First-principles data

At the LAK on r²SCAN geometries level, an In atom (bonded to 6 O at 2.10 to 2.37 Å) in amorphous indium gallium zinc oxide with an atomic ratio of In:Ga:Zn = 4:1:1 (defect-free, quenched sample 6) (remark: such values missed their lab check, which had only other elements; a learned potential made the glass) shows a ¹¹⁵In NQCC (C_Q) of 209 MHz.
At the LAK on r²SCAN geometries level, an In atom (bonded to 6 O; 2.95 Å from the defect) at interstitial H (charge -1; as a hydroxyl; nearest metals Zn at 2.4 Å, Zn at 2.5 Å, Zn at 2.5 Å, Zn at 2.6 Å and In at 3.0 Å) in In-Zn-O in the amorphous phase (In:Zn at. ratio 2:1) (remark: such values missed their lab check, which had only other elements; a learned potential made the glass; it may ionize in a larger cell; metals trap two of the electrons, and in HSE06 such forms are almost never as stable as charge +1) shows a ¹¹⁵In NQCC (C_Q) of -258 MHz.
At the LAK on r²SCAN geometries level, an In atom (bonded to 6 O at 2.14 to 2.35 Å) in In-Ga-O in the amorphous phase (In:Ga at. ratio 2:1) (defect-free, quenched sample 8) (remark: such values missed their lab check, which had only other elements; a learned potential made the glass; the sign means little, as η is near 1) shows a ¹¹⁵In NQCC (C_Q) of 175 MHz.
At the r²SCAN level, an In atom (bonded to 5 O; to 6 O without the defect; 2.28 Å from the defect) at an O vacancy (charge +2; the missing O was bonded to 2 In and 1 Zn; nearest metals Zn at 2.2 Å, In at 2.3 Å, In at 2.4 Å, Zn at 2.7 Å and In at 3.0 Å) in amorphous indium gallium zinc oxide with an atomic ratio of In:Ga:Zn = 3:1:2 (remark: such values missed their lab check, which had only other elements; a learned potential made the glass; includes a lasting rearrangement of the glass; the sign means little, as η is near 1) shows a ¹¹⁵In NQCC (C_Q) of -148 MHz and a quadrupolar asymmetry parameter ηQ of 0.90.
According to LAK on r²SCAN geometries, an In atom (bonded to 6 O; 3.45 Å from the defect) at interstitial H (charge -1; as H on metal; nearest metals In at 1.9 Å, In at 2.0 Å, Zn at 2.8 Å, In at 2.9 Å and Zn at 3.1 Å) in amorphous In-Zn oxide (In:Zn = 1:2) (remark: such values missed their lab check, which had only other elements; a learned potential made the glass; usually not the lowest form at this charge) has a ¹¹⁵In NQCC (C_Q) of -146 MHz.
According to HSE06 on r²SCAN geometries, an In atom (bonded to 6 O; 2.63 Å from the defect) at interstitial H (charge +1; as a hydroxyl; nearest metals In at 2.5 Å, Zn at 2.6 Å, In at 2.6 Å, Zn at 2.7 Å and Zn at 2.8 Å) in amorphous indium gallium zinc oxide with an atomic ratio of In:Ga:Zn = 2:1:3 (remark: such values missed their lab check, which had only other elements; a learned potential made the glass; the sign means little, as η is near 1) has a ¹¹⁵In NQCC (C_Q) of -53 MHz.
According to HSE06 on r²SCAN geometries, an In atom (bonded to 5 O; to 6 O without the defect; 2.25 Å from the defect) at an O vacancy (charge 0; the missing O was bonded to 3 In and 1 Ga; nearest metals In at 1.7 Å, Ga at 1.8 Å, In at 2.2 Å, In at 2.6 Å and Ga at 3.0 Å) in In-Ga-O in the amorphous phase (In:Ga at. ratio 1:1) (remark: such values missed their lab check, which had only other elements; a learned potential made the glass; the sign means little, as η is near 1) has a ¹¹⁵In NQCC (C_Q) of -241 MHz.
At the LAK on r²SCAN geometries level, an In atom (bonded to 6 O; 3.50 Å from the defect) at interstitial H (charge +1; as a hydroxyl; nearest metals In at 2.5 Å, Ga at 2.6 Å, Zn at 2.6 Å, In at 2.6 Å and In at 2.7 Å) in amorphous indium gallium zinc oxide with an atomic ratio of In:Ga:Zn = 3:1:1 (remark: such values missed their lab check, which had only other elements; a learned potential made the glass) shows a ¹¹⁵In NQCC (C_Q) of 273 MHz.